[DFT-r2SCAN] hexagonal GeO2: calculated E_gap = 4.10 eV [measured: band gap = 6.6 eV (hexagonal, quartz type)]
[DFT-HSE06] CsTl4I5 [Immm], (001) surface, 12.5 Å film: ionization potential (IP) = 5.69 eV
[DFT-HSE06] Ga4Ge2SeS [I-4, no. 82]: calculated E_gap = 1.28 eV
[vdW-DF2] AgCuHgSiSe4 [I-4, no. 82], indium on the mercury site, substituted fraction x = 1/4 (remark: doubtful: it includes the strain energy of another functional's geometry): substitutional energy = -0.93 eV
[DFT-r2SCAN] K2Mo3As3 [P-6m2, no. 187], neutral hydrogen interstitial, 32-atom host supercell, chemical potentials taken from the elemental phases: ΔEf = -0.60 eV
[MGGAC] CsKSeF6 [P312, no. 149], neutral selenium self-interstitial, 27-atom simulation cell: calculated widest band gap in the vicinity of the Fermi level = 3.257 eV, calculated energy separation between the highest filled and lowest empty states = 1.264 eV
[mBEEF] CoPdNi2Si4 [Pm, no. 6], platinum on the nickel site (6-fold site), x_Pt = 25%: electronic DOS in a window of about ±0.4 eV centered on the Fermi energy = 0.265 states/eV per atom
[MS-B86bl] In4Ga2PAs5 [C2, no. 5], titanium on the indium site (next to 3 As and 1 P), substituted fraction x = 1/12 (remark: doubtful: it includes the strain energy of another functional's geometry): substitutional energy = -0.02 eV
[DFT-HSE06] YAl [Pm-3m], (110) surface, 5.0 Å film (remark: doubtful): work function = 3.14 eV
[HISS] Sr2Ni2SbAsN [P1, no. 1]: electronic DOS in a window of about ±0.4 eV centered on the Fermi energy = 0.383 states/eV per atom
[DFT-HSE06] LaCrS3 [Pnma, no. 62], (001) slab, 13.0 Å slab: electron affinity χ = 3.95 eV
[DFT-PBEsol] ThTlTe2Cl [P-1, no. 2], sulfur on the chlorine site, substituted fraction x = 1/6: calculated widest band gap in the vicinity of the Fermi level = 1.205 eV, calculated energy separation between the highest filled and lowest empty states = 0.000 eV
[HISS] BaTiO3 [P2_1/m, no. 11], (001) slab, 18.9 Å slab: electron affinity χ = 0.87 eV [measured: BaTiO3 (phase not stated): electron affinity = 3.82 eV (conduction band minimum relative to vacuum)]
[DFT-r2SCAN] Na3CrO4 [I-42m, no. 121], (100) slab, 12.5 Å slab: average nearest-neighbor distance = 1.905 Å, separation of the film's two opposite outermost atomic planes = 11.74 Å, shortest interatomic distance = 1.657 Å
[HSEsol] Ta3Nb2Au [Cmmm]: mean atomic volume = 17.3 A^3/atom
[r2SCAN+D3(BJ)] Sn2GeS3Se3 [P3m1], Sb substituting for Se (site 2 of 3), 1 in 12: lattice parameter a = 3.663 Å, cell length c = 18.50 Å, mean distance between the dopant and its 3 nearest neighbours = 2.787 Å, volume change per atom = 1.170 %
[BEEF-vdW] TiAl3N4 [I4/mmm, no. 139]: electronic DOS in a window of about ±0.4 eV centered on the Fermi energy = 0.285 states/eV per atom
[SevenNet-0 (machine-learned potential)] NbNi14Zn [P4/mmm, no. 123], cobalt on the nickel site (site 4 of 5), substituted fraction x = 1/28: substitutional energy = 0.42 eV
[EAM (force field)] Co6Pd2FeNi [Amm2, no. 38]: isotropic aggregate VS = 2.361 km s⁻¹, ΘD (elastic) = 345.8 K
[DFT-r2SCAN] Sr2ScTiO6 [Fm-3m, no. 225]: νH = 0.260, longitudinal sound speed in the polycrystalline material = 7.702 km s⁻¹, isotropic aggregate VS = 4.385 km s⁻¹, ΘD (elastic) = 619.9 K
[WC] Si7CGe6 [R3, no. 146], neutral fluorine interstitial, 28-atom host supercell, chemical potentials taken from the elemental phases (remark: doubtful: it includes the strain energy of another functional's geometry): ΔEf = -1.69 eV
[PET-OMat-S (machine-learned potential)] Hf2Si [I4/mcm, no. 140], tin on the silicon site, substituted fraction x = 1/8: substitutional energy = 1.62 eV
[rev-vdW-DF2] Ag9ZnAl2 [P4/mmm], Pt substituting for Ag (site 3 of 4), 1 in 18: electronic DOS in a window of about ±0.4 eV centered on the Fermi energy = 0.310 states/eV per atom
[DFT-r2SCAN] CaScTaIr2, (100) film, about 9 Å thick, with Rh for the outermost Ir (remark: doubtful): work function = 3.42 eV
[DFT-PBEsol] Ti5WGe2Si2 [Cmmm, no. 65], (100) slab, 7.1 Å slab: surface energy per unit area = 1.97 J/m^2
[PET-OMAD-S (machine-learned potential)] Zn3SSeTe [Imm2]: isotropic shear modulus μ (Hill approximation) = 26.46 GPa, Hill Young's modulus EH = 69.28 GPa, νH = 0.309, longitudinal sound speed in the polycrystalline material = 4.283 km s⁻¹, isotropic aggregate VS = 2.251 km s⁻¹, ΘD (elastic) = 263.4 K
[DFT-HSE06] Ba2SeH2 [I4/mmm, no. 139]: calculated E_gap = 2.98 eV
[r2SCAN+SOC] Ni3Zn3Ga [R-3m, no. 166], silicon on the gallium site, substituted fraction x = 1/4: electronic DOS in a window of about ±0.4 eV centered on the Fermi energy = 0.436 states/eV per atom
[HSE06+D3(BJ)] TiSn3S8 [P-3m1]: calculated widest band gap in the vicinity of the Fermi level = 1.343 eV, calculated energy separation between the highest filled and lowest empty states = 1.343 eV
[optB88-vdW] Pb7Se6Te [R-3m, no. 166], neutral lead vacancy (site 3 of 4), 42-atom host supercell, chemical potentials taken from the elemental phases (remark: doubtful: it includes the strain energy of another functional's geometry): ΔEf = 2.42 eV
[MACE-MPA-0 (machine-learned potential)] V2Pt3Zn [P4/mmm, no. 123], (110) slab, 3.8 Å slab: surface energy per unit area = 2.04 J/m^2
[BEEF-vdW] PdNi7 [P4/mmm, no. 123], platinum on the nickel site (site 3 of 4), x_Pt = 14.3%: electronic DOS in a window of about ±0.4 eV centered on the Fermi energy = 1.457 states/eV per atom, spin polarization ratio near the Fermi energy = -60.87 %, total spin moment per cell = 4.425 μ_B, maximum site-projected spin moment = 0.722 μ_B